{"compound": "CaSeO4", "space_group": "I4_1/a", "system": "on the lattice of CaMoO4", "method": "PBEsol", "calculated smallest direct gap [eV]": 3.183}